DFT results

[DFT-r2SCAN] orthorhombic LaYIr2Zn (space group Pmmm), superlattice with 1/1 periodicity: mean distance from Y to its 15 nearest neighbours = 3.311 Å